According to PBEsol, SnSSe (space group R3m) has a calculated minimum direct energy gap of 0.544 eV.
At the HSE06@PBE level, an isolated sheet of Sn3HfS8 (under an in-plane biaxial strain of +1%) shows a calculated minimum direct energy gap of 1.881 eV.
At the PBE level, trigonal CdMg2PAs (space group P3m1, #156) shows a calculated minimum direct energy gap of 0.597 eV.
At the HSE06@PBE level, a sheet of NbWReS6 shows a calculated minimum direct energy gap of 1.882 eV.